First-principles data

## amorphous Si3N4 with 4.3 NH2 and 4.3 NH per 100 Å² of surface, reaction [C2H3O2]* + Hf(MeCp)2Me2 → Me* + [C2H3O2]Hf(MeCp)2Me (Hf(MeCp)2Me2 = dimethylbis(methylcyclopentadienyl)hafnium) at a full inhibitor layer of acetic acid (bound by AcOH + NH2* → C2H3O2* + NH3; 4.3 per nm²), 10 Pa gas pressure, 1.16 nm² cell
transition-state theory on r²SCAN+rVV10 results
remark: not checked against measurements; its edge-sharing tetrahedra may be unusually reactive; one patch of a glass that a learned potential made; the slab has a lower form; with estimated vibrations
Arrhenius activation energy of the gaseous product's desorption step, 250 °C: 0.87 eV
log10 of the prefactor of desorption of the gaseous product in s⁻¹ at 250 °C: 20.0
decadic logarithm of the rate constant for release of the gaseous product from the surface in s⁻¹ at 250 °C: 11.6

## a-SiO2 (4.1 OH/nm²), reaction OH* + PhPO3H2 → C6H6O3P* + H2O (PhPO3H2 = phenylphosphonic acid), 10 Pa gas pressure, 1.45 nm² cell
transition-state theory on optB88-vdW//r²SCAN+rVV10 results
remark: not checked against measurements; one patch of a glass that a learned potential made; the slab has a lower form
Arrhenius activation energy of the gaseous product's desorption step, 250 °C: 0.56 eV
decadic logarithm of the rate constant for release of the gaseous product from the surface in s⁻¹ at 250 °C: 9.9

## a-Al2O3 (7.2 OH/nm²), reaction [C2H3O2]* + Mo(cht)(CO)3 → [C2H3O2]Mo(cht)(CO)2* + CO (Mo(cht)(CO)3 = tricarbonyl(cycloheptatriene)molybdenum) at a full inhibitor layer of acetic acid (bound by AcOH + OH* → C2H3O2* + H2O; 5.4 per nm²), less one molecule per cell,, 10 Pa gas pressure, 1.11 nm² cell
transition-state theory on ωB97M-V//r²SCAN+rVV10 results
remark: not checked against measurements; one patch of a glass that a learned potential made; the reference layer relaxed to a lower form; the slab has a lower form; with estimated vibrations
Arrhenius activation energy of the gaseous product's desorption step, 250 °C: 0.26 eV
decadic logarithm of the rate constant for release of the gaseous product from the surface in s⁻¹ at 250 °C: 11.8

## a-HfO2 (6.7 OH/nm²), reaction OH* + MeSH → SMe* + H2O (MeSH = methanethiol), 10 Pa gas pressure, 1.19 nm² cell
transition-state theory on optB88-vdW//r²SCAN+rVV10 results
remark: not checked against measurements; one patch of a glass that a learned potential made; the product isn't quite the equation's; with estimated vibrations
Arrhenius activation energy of the gaseous product's desorption step, 250 °C: 0.48 eV
decadic logarithm of the rate constant for release of the gaseous product from the surface in s⁻¹ at 250 °C: 12.4

## a-TiO2 (4.1 OH/nm²), reaction O-H* + MoO2Cl2 → O-MoO2Cl* + HCl at a full inhibitor layer of 3-hexyne (bound by hexyne + H* → C6H11*; 2.7 per nm²), 10 Pa gas pressure, 1.46 nm² cell
transition-state theory on r²SCAN+rVV10 results
remark: not checked against measurements; one patch of a glass that a learned potential made; the separated products may be too high; with estimated vibrations
Arrhenius activation energy of the gaseous product's desorption step, 400 °C: 0.41 eV
log10 of the prefactor of desorption of the gaseous product in s⁻¹ at 400 °C: 15.0
decadic logarithm of the rate constant for release of the gaseous product from the surface in s⁻¹ at 400 °C: 11.9

## bare Cu(111) slab, reaction [C2H5O]* + Hf(MeCp)2Me(OMe) → Me* + [C2H5O]Hf(MeCp)2(OMe) (Hf(MeCp)2Me(OMe) = methoxo(methyl)bis(methylcyclopentadienyl)hafnium) at a full inhibitor layer of ethanol (bound by EtOH → C2H5O* + ½ H2; 4.7 per nm²), 10 Pa gas pressure, 1.48 nm² cell
transition-state theory on optB88-vdW//r²SCAN+rVV10 results
remark: not checked against measurements; the separated products may be too high; with estimated vibrations
Arrhenius activation energy of the gaseous product's desorption step, 250 °C: 1.09 eV
decadic logarithm of the rate constant for release of the gaseous product from the surface in s⁻¹ at 250 °C: 8.4

## hydroxylated (-111) surface of monoclinic ZrO2, with 4.5 bridging OH groups per nm², reaction [C4H11O3P]* + Ru(tmm)(CO)3 → [C4H11O3P]Ru(tmm)(CO)2* + CO (Ru(tmm)(CO)3 = tricarbonyl(trimethylenemethane)ruthenium) at a full inhibitor layer of butylphosphonic acid (bound by BuPO3H2 + OH* → PC4H10O3* + H2O; 4.5 per nm²), less one molecule per cell,, 10 Pa gas pressure, 1.33 nm² cell
transition-state theory on ωB97M-V//r²SCAN+rVV10 results
remark: not checked against measurements; the reference layer relaxed to a lower form; with estimated vibrations
Arrhenius activation energy of the gaseous product's desorption step, 250 °C: 0.20 eV
decadic logarithm of the rate constant for release of the gaseous product from the surface in s⁻¹ at 250 °C: 10.2